- rhombohedral Te<sub>2</sub>Zr in R-3m: HSE06+D3(BJ) cell volume per atom 28.3 Å³ per atom
- monoclinic Ag<sub>3</sub>AlGa<sub>2</sub>O<sub>6</sub> in C2/m: vdW-DF2 electron band mass 0.29 m₀
- orthorhombic IrPtRuV in Pmmm: vdW-DF2 formation enthalpy -0.35 eV atom⁻¹
- tetragonal Pd<sub>6</sub>SbZr in P4/mmm: optB88-vdW DOS near E<sub>F</sub> (about ±0.2 eV) 0.498 states/eV per atom
- tetragonal NiPd<sub>2</sub>Ti in P4/mmm, at 9 GPa: LDA cell volume per atom 12.6 Å³ per atom
- tetragonal GePb<sub>3</sub>Se<sub>4</sub> in P4/mmm: r²SCAN cell volume per atom 27.9 Å³ per atom
- tetragonal Au<sub>2</sub>SrZr in P4/mmm: PBEsol second-order elastic constant C<sub>13</sub> 58.23 GPa, second-order elastic constant C<sub>33</sub> 139.7 GPa, second-order elastic constant C<sub>44</sub> 28.30 GPa, polarization-averaged intraband plasma energy 4.237 eV, intraband plasma energy for polarisation parallel to the basal plane 4.851 eV, c-axis Drude plasma frequency 2.604 eV
- rhombohedral AsKNa<sub>2</sub> in R3m: WC cell volume per atom 31.8 Å³ per atom